Calculated properties

With SevenNet-0 (machine-learned potential), we obtain for CoMo15 in #221 (uniaxial [111] strain of +0.75%) an atomic volume of 15.6 Å³ per atom. Calculations on HfTi2N3 in P21/m with DFT (PBEsol) yield an E_form of -1.89 eV atom⁻¹. Calculations on Ag7Cu in #69 with r2SCAN meta-GGA yield a DOS within ~0.2 eV of EF of 0.262 states/eV per atom, a G_VRH of 28.74 GPa, a Hill Young's modulus EH of 79.19 GPa, a Hill-averaged Poisson ratio of 0.378, a vL (polycrystal) of 3.782 km/s and an isotropic aggregate VS of 1.676 km/s. Calculations on MoPSb in Cmc21 with DFT-LDA yield a DOS within ~0.2 eV of EF of 0.233 states/eV per atom. Calculations on In7Li in #225 with HSE06 hybrid DFT (remark: doubtful: it includes the strain energy of another functional's geometry) yield an E_form of -0.06 eV atom⁻¹. Calculations on Co2Ni2Pt3 in #107 with SevenNet-0 (machine-learned potential) yield an atomic volume of 13.0 Å³ per atom. With HSE06 hybrid DFT, we obtain for Co9InSn2 in #164 a net magnetization of 1.38 μB per atom. With DFT-LDA, we obtain for O5PV in #15 (remark: doubtful: it includes the strain energy of another functional's geometry) an E_form of -2.55 eV atom⁻¹. As measured, O5PV (phase not stated) has a formation enthalpy of -1658.5 kJ/mol (298 K).